DFT results

Compound; System; Functional; Remark; Result
Si(110) with an on-top H monolayer (one per top Si) plus an additional 1.6 HCl per nm²; recoil ejection of Cl from the surface, kick along the outward normal to the Cl atom, which has 1 Cl-Si bond to the surface and is outermost, 1.25 nm² cell at 0 K, one trajectory after a recoil of 4.276 eV, the departing fragment being the kicked atoms with any ligands that hung on them, less any that have broken away; r2SCAN molecular dynamics; -; "magnetic moment within the departing fragment's atomic spheres (at 10.64 fs) 0.00 μB; magnetic moment within the departing fragment's atomic spheres (at 23.34 fs) 0.00 μB; magnetic moment within the departing fragment's atomic spheres (at 38.74 fs) 0.00 μB; magnetic moment within the departing fragment's atomic spheres (at 69.54 fs) 0.00 μB; magnetic moment within the departing fragment's atomic spheres (at 98.14 fs) 0.04 μB; magnetic moment within the departing fragment's atomic spheres (at 159.74 fs) 0.06 μB"
amorphous HfO2 with 6.7 OH per nm², then modified (OH replaced by F: 5.0 per nm²); recoil ejection of HfF from the surface, kick along the outward normal to the group HfF as a whole with ligands that it shared with its neighbours, which has 5 Hf-O and 1 F-Hf bonds to the surface and whose Hf lies 4.36 Å below the highest atom, 1.19 nm² cell at 0 K, one trajectory after a recoil of 26.71 eV, the departing fragment being the kicked atoms with any ligands that hung on them, less any that have broken away; r2SCAN molecular dynamics; "may be off, as the trajectory didn't conserve energy well; a learned potential made the glass"; "magnetic moment within the departing fragment's atomic spheres (at 241.3 fs) 0.00 μB; magnetic moment within the departing fragment's atomic spheres (at 280 fs) 0.00 μB; magnetic moment within the departing fragment's atomic spheres (at 322 fs) 0.00 μB; magnetic moment within the departing fragment's atomic spheres (at 364 fs) 0.00 μB; magnetic moment within the departing fragment's atomic spheres (at 410.5 fs) 0.00 μB"
clean amorphous InGaZnO4 after addition of HF at 3.4 nm⁻²; recoil ejection of InF from the surface, 13.99 eV kick of the InF group as a whole away from the surface along its normal, attached through 4 In-O bonds, In 1.92 Å below the topmost atom, 1.16 nm² cell at 0 K, one trajectory, fragment = kicked atoms with any co-departing ligands, minus dropped ones; r2SCAN molecular dynamics; a learned potential made the glass; "magnetic moment within the departing fragment's atomic spheres (at 119.8 fs) 0.38 μB; magnetic moment within the departing fragment's atomic spheres (at 157.3 fs) 0.46 μB; magnetic moment within the departing fragment's atomic spheres (at 196.3 fs) 0.36 μB"